Calculated properties

hexagonal Ti [P6₃/mmc], substrate-free layer, 5.1 nm thick, parallel to the (0001) plane, 22 atomic layers thick, [112̄0] transport at 300 K, states projected onto atom-centered spheres by r2SCAN meta-GGA (remark: magnetic here, unlike the bulk, perhaps spuriously; functionals differ widely on its moments) => fraction of the ballistic conductance carried by layer 1 from the top 4.1 %, fraction of the ballistic conductance carried by layer 2 from the top 4.2 %, fraction of the ballistic conductance carried by layer 3 from the top 4.6 %, fraction of the ballistic conductance carried by layer 4 from the top 4.3 %, fraction of the ballistic conductance carried by layer 5 from the top 4.8 %, fraction of the ballistic conductance carried by layer 6 from the top 4.7 %
OsSi [Pm-3m], free-standing 3.09 nm thick (100) film, 21 atomic layers, both faces Si-terminated, 300 K, current along [010], by projection on atomic spheres by r2SCAN meta-GGA (remark: magnetic here, unlike the bulk, perhaps spuriously; functionals differ widely on its moments; another spin state competes) => layer-resolved ballistic conductance fraction (layer 1 from the top, Si plane) 7.4 %, layer-resolved ballistic conductance fraction (layer 2 from the top, Os plane) 11.2 %, layer-resolved ballistic conductance fraction (layer 3 from the top, Si plane) 2.0 %, layer-resolved ballistic conductance fraction (layer 4 from the top, Os plane) 7.4 %, layer-resolved ballistic conductance fraction (layer 5 from the top, Si plane) 2.1 %, layer-resolved ballistic conductance fraction (layer 6 from the top, Os plane) 5.7 %
trigonal Ta₂N [P3̄m1], substrate-free layer, 1.96 nm thick, parallel to the (0001) plane, conduction along [112̄0] at 300 K, partitioned by atomic-sphere projection weights, slab of 12 atomic layers cleaved to leave Ta 1.26 Å above the underlying N plane on each face by r2SCAN meta-GGA => layer-resolved ballistic conductance fraction (layer 1 from the top, Ta plane) 11.4 %, layer-resolved ballistic conductance fraction (layer 2 from the top, N plane) 2.0 %, layer-resolved ballistic conductance fraction (layer 3 from the top, Ta plane) 11.4 %, layer-resolved ballistic conductance fraction (layer 4 from the top, Ta plane) 9.6 %, layer-resolved ballistic conductance fraction (layer 5 from the top, N plane) 1.7 %, layer-resolved ballistic conductance fraction (layer 6 from the top, Ta plane) 13.8 %
hexagonal Ru [P6₃/mmc], substrate-free layer, 0.68 nm thick, parallel to the (112̄0) plane, 5 layers of atoms, upper face decorated with ordered hydrogen adatoms (5 nm⁻²), J ∥ [0001], T = 300 K, decomposed by projected weight in spheres around the atoms by r2SCAN meta-GGA (remark: magnetic here, unlike the bulk, perhaps spuriously; functionals differ widely on its moments) => relative contribution of adsorbed hydrogen to the ballistic conductance 0.2 %, fraction of the ballistic conductance carried by layer 1 from the top 18.1 %, fraction of the ballistic conductance carried by layer 2 from the top 17.0 %, fraction of the ballistic conductance carried by layer 3 from the top 19.9 %, fraction of the ballistic conductance carried by layer 4 from the top 19.5 %, fraction of the ballistic conductance carried by layer 5 from the top 25.4 %
Ru2Al3 [I4/mmm], free-standing 0.92 nm diameter [100] nanowire, 15 atoms per repeat, as Al9Ru6, 300 K, current along the wire, by projection on atomic spheres by r2SCAN meta-GGA (remark: another spin state competes) => relative contribution of under-coordinated atoms to the ballistic conductance 90.0 %
tetragonal NbP [I4₁md], suspended 1.58 nm diameter [110]-oriented nanowire, periodic Nb₂₉P₂₉ cell of 58 atoms, current parallel to the wire at 300 K, weighted by atomic-sphere projections by r2SCAN meta-GGA (remark: partly reconstructed from the ideal cut; magnetic here, unlike the bulk, perhaps spuriously; functionals differ widely on its moments) => relative contribution of under-coordinated atoms to the ballistic conductance 64.0 %
orthorhombic TiSi₂ [Fddd], substrate-free layer, 2.98 nm thick, parallel to the (001) plane, lattice parameters a < b < c, film of 14 atomic layers with ordered fluorine adsorption on the top side (5.1 atoms nm⁻²), conduction along [11̄0] at 300 K, resolved by projection onto atom-centered spheres by r2SCAN meta-GGA => relative contribution of adsorbed fluorine to the ballistic conductance 0.4 %, G_layer/G_total (ballistic, layer 1 from the top, Ti/Si) 5.7 %, G_layer/G_total (ballistic, layer 2 from the top, Ti/Si) 6.7 %, G_layer/G_total (ballistic, layer 3 from the top, Ti/Si) 6.3 %, G_layer/G_total (ballistic, layer 4 from the top, Ti/Si) 6.9 %, G_layer/G_total (ballistic, layer 5 from the top, Ti/Si) 7.6 %
cubic Ni [Fm3̄m], substrate-free layer, 0.52 nm thick, parallel to the (100) plane, 3 atomic layers thick, [011] transport at 300 K, states projected onto atom-centered spheres by GGA-PBEsol => fraction of the ballistic conductance carried by layer 1 from the top 33.7 %, fraction of the ballistic conductance carried by layer 2 from the top 32.7 %